Q: What does transition-state theory on rev-vdW-DF2//r2SCAN+rVV10 (no better than guessing on published processes) give for the initial uptake of bis(tert-butylimido)bis(dimethylamido)molybdenum after the inhibitor butylphosphonic acid (100 Pa; a full layer wherever it stays) on clean Mo(110) vs. amorphous SiO2 with 4.1 OH/nm² (gas-phase precursor at a pressure of 10 Pa) (remark: this method missed its lab check on sticking probabilities; first steps on ideal surfaces, not a film's selectivity; one patch of a glass that a learned potential made; the slab has a lower form; this approach missed its lab check on selectivity; uptake on Mo(110) is rough; uptake on SiO2 is rough)?
A: The log10 of the uptake rate ratio of Mo(110) to SiO2 at 150 °C is -55.0 and the log10 of the uptake rate ratio of Mo(110) to SiO2 at 250 °C is -44.5.